First-principles data

compound & space group & case & functional & remark & result & observed \\
\hline
HfV3O8 & Pmmm & - & DFT-PBEsol & - & atomic volume 10 A^3/atom & - \\
(0 1 0)-oriented monoclinic Be3ZnSTeSe2 surface & Cm, No. 8 & d_slab = 11.4 Å & DFT (LDA) & - & ionization potential 6.0 eV & - \\
rock-salt PbTe & Fm-3m & Hg substituting for Pb, 1 in 16 & DFT-PBE & doubtful & substitutional energy 1.0 eV & - \\
Co & Fm-3m & (110) surface, 11.0 Å film & MEAM (force field) & - & surface energy per unit area 2.2 J m⁻² & Co (Fm-3m): mean surface energy 2.282 J/m² (high temperature, near melting point) \\
(11-20)-oriented rhombohedral Hg4ZnTe5 surface & R3m, No. 160 & d_slab = 6.8 Å & DFT (r2SCAN) & - & surface energy per unit area 0.2 J m⁻² & - \\
SnCuO2 & P4mm & sheet, 2 layers & PBE+D3(BJ) & - & mean nearest-neighbour distance 2.023 angstrom; thickness between the outermost atoms 5.941 angstrom; average spacing between neighboring layers 4.386 angstrom & - \\
Ga4AlSb5 & Imm2 & (100) surface, 4.3 Å film & DFT (r2SCAN) & - & surface energy per unit area 0.5 J m⁻² & - \\
tetragonal LiSbO2 & P4mm, No. 99 & ultrathin sheet, 2 monolayers & rVV10 & - & theoretical minimum direct band gap 2.169 eV & - \\
tetragonal Zr3Ga2 & P4/mbm, No. 127 & - & DFT (LDA) & - & theoretical electronic band gap 0.0 eV & - \\
(0 0 1)-oriented monoclinic GaNbO4 surface & C2/m, No. 12 & d_slab = 18.9 Å & HSE06@PBE & - & conduction band minimum below the vacuum level 2.8 eV & - \\
awaruite (Ni3Fe) & - & neutral vacancy on the Ni sublattice, 32 atoms per supercell & DFT-PBE & - & electronic DOS in a window of about ±0.4 eV centered on the Fermi energy 0.878 states/eV per atom; spin polarization near EF -57.45 %; net μ_spin per cell 38.1 μB; highest spin moment of any atom 2.951 μB & - \\
monoclinic HfZr2TiSi3Ge & Pm, No. 6 & - & DFT (r2SCAN) & - & atomic volume 17 A^3/atom & - \\
(1 0 0)-oriented melilite-type La2Si3N4O3 surface & - & d_slab = 3.9 Å & DFT-PBEsol & - & conduction band minimum below the vacuum level 1.9 eV & - \\
trigonal InAlPAs & P3m1, No. 156 & - & PBE+D3(BJ) & doubtful: it includes the strain energy of another functional's geometry & formation energy from the elements -0.3 eV per atom & - \\
ZnCdSi2O6 & Cm & - & mBJ & - & electron effective mass m* 0.41 m₀ & - \\
monoclinic Ta2Nb2AsP3 & Cm, No. 8 & - & DFT (r2SCAN) & - & unit-cell edge length a 11.99 angstrom; b-axis lattice constant 3.368 angstrom; cell parameter along the c axis 6.700 angstrom; conventional unit-cell parameter β 106.2 ° & - \\
monoclinic Ga2AlN3 & Cm, No. 8 & neutral Al interstitial, 36-atom supercell, referenced to the pure elements & PET-OMat-S (machine-learned potential) & - & E_form 6.4 eV & - \\
La2CoIn8 & P4/mmm & Pb substituting for In (site 3 of 3), 6.25% Pb & DFT (r2SCAN) & - & electronic DOS in a window of about ±0.4 eV centered on the Fermi energy 0.470 states/eV per atom & - \\
(10-10)-oriented trigonal TaMo3N4 surface & P-3m1, No. 164 & d_slab = 4.9 Å & PET-OMAD-S (machine-learned potential) & - & surface energy per unit area 1.4 J m⁻² & - \\
LiSbSeS & Pm & - & PW91 & - & atomic volume 24 A^3/atom & - \\
rhombohedral Li8HfO6 & R-3, No. 148 & - & SevenNet-0 (machine-learned potential) & - & formation energy from the elements -2.3 eV per atom & - \\
(1 1 0)-oriented tetragonal CrCo surface & P4/mmm, No. 123 & d_slab = 3.5 Å & DFT-PBE & doubtful & electronic DOS in a window of about ±0.2 eV centered on the Fermi energy 1.437 states/eV per atom & - \\
(11-20)-oriented hexagonal ThCu2 surface & P6/mmm, No. 191 & d_slab = 10.8 Å & optB86b-vdW & - & electronic DOS in a window of about ±0.2 eV centered on the Fermi energy 0.882 states/eV per atom & - \\
(0 1 0)-oriented monoclinic TaNbO5 surface & P2_1/m, No. 11 & d_slab = 5.7 Å & DFT-PBEsol & - & conduction band minimum below the vacuum level 3.9 eV & - \\